r2SCAN run on MoWY2 (space group P4mm) finished: basal-plane resistivity due to electron-phonon scattering at room temperature = 28.28 μΩ cm, ρph(300 K) along c = 55.01 μΩ cm, dimensionless electron–phonon coupling λel-ph = 0.484, electron mean free path at room temperature = 4.073 nm
rMS-RPBEl run on CuRhZr4 (space group Cmmm) finished: theoretical band gap = 0.0 eV
MACE-MPA-0 (machine-learned potential) run on Zn2GeO4 (space group Imma) finished: E_form = -1.6 eV/atom
r2SCAN run on NbFeP (space group F-43m), on the lattice of NbFeAs finished: mean nearest-neighbour distance = 2.452 Å, average distance from the P site to its 4 nearest neighbors = 2.452 Å
LDA run on GaTaO4 (space group Cmmm) finished: transverse sound velocity vt of the polycrystalline aggregate = 3.512 km/s, Debye temperature derived from elastic moduli = 530.9 K
PET-OMat-S (machine-learned potential) run on AlGa4InNSb5 (space group Cm) finished: average volume per atom = 27 Å^3/atom
PBEsol run on C15 Cr2Zr (space group Fd-3m) finished: density of states within about 0.2 eV of the Fermi energy = 0.670 states/eV per atom, VRH shear modulus G = 54.77 GPa, Hill-averaged Young's modulus = 150.2 GPa, C11 = 264.5 GPa, C12 = 159.2 GPa, C44 = 56.23 GPa
r2SCAN run on Mo3NbTa2 (space group R-3m), cell parameters taken from Hf2NbMo3 finished: basal-plane resistivity due to electron-phonon scattering at room temperature = 30.14 μΩ cm, ρph(300 K) along c = 35.82 μΩ cm, dimensionless electron–phonon coupling λel-ph = 0.518, electron mean free path at room temperature = 4.464 nm
optB88-vdW run on MoWNb2 (space group Cmm2) finished: theoretical band gap = 0.0 eV
PBEsol run on AlNi2Pd (space group P4/mmm), -1% [001] uniaxial strain finished: net magnetization = 0.2 μB/atom
HSE06 run on CaSrN4 (space group C2), -1% [010] uniaxial strain (remark: without LO-TO splitting) finished: maximum zone-center phonon frequency (no LO-TO splitting) = 1666 cm^-1
WC run on AlFe2 (space group P-3m1) finished: density of states within about 0.4 eV of the Fermi energy = 0.600 states/eV per atom, DOS spin polarization near EF = -12.61 %, maximum atom-resolved spin moment = 2.197 Bohr magnetons
HISS run on WVZr4N6 (space group C2/m) (remark: not the ground state) finished: theoretical band gap = 0.0 eV
r2SCAN run on GeSi2 (space group P-3m1), +1% (0001) biaxial strain, out-of-plane dimension fixed finished: theoretical minimum direct band gap = 1.326 eV
MACE-MPA-0 (machine-learned potential) run on LuYO2H2 (space group P-4m2) finished: C44 = 67.86 GPa, Poisson's ratio νH in the Hill approximation = 0.266, longitudinal wave velocity of the polycrystalline aggregate = 5.839 km/s, transverse sound velocity vt of the polycrystalline aggregate = 3.297 km/s, Debye temperature derived from elastic moduli = 481.0 K
r²SCANh run on PdCs2Se2 (space group Immm), cell parameters taken from Cs2PdS2 finished: theoretical minimum direct band gap = 2.380 eV
PET-MAD-S 1.6 (machine-learned potential) run on KRb2Ag3Sb2 (space group R-3m) finished: average volume per atom = 34 Å^3/atom
r2SCAN run on CdMg3TeS3 (space group R3m), -0.5% [11-20] uniaxial strain finished: static k value = 7
r²SCAN+SOC run on Pt2Ta (space group Cmcm) finished: theoretical band gap = 0.0 eV
r²SCAN+D4 run on GaCd2AgO4 (space group Pmn21) finished: theoretical band gap = 0.3 eV
SCAN run on OsNbLiSi (space group F-43m) finished: hole effective mass mh* harmonically averaged over directions = 0.462 m₀
SevenNet-l3i5 (machine-learned potential) run on ZnSr2Se2F2 (space group P-4m2), cell parameters taken from Sr2ZnTe2F2 (remark: without LO-TO splitting) finished: maximum zone-center phonon frequency (no LO-TO splitting) = 241 cm^-1
HSE06 run on SnNi6Ta (space group P4/mmm) finished: average volume per atom = 12 Å^3/atom
r2SCAN run on BaSb2Al2O7 (space group R32), -2.4% [11-20] uniaxial strain (remark: without LO-TO splitting) finished: maximum zone-center phonon frequency (no LO-TO splitting) = 992 cm^-1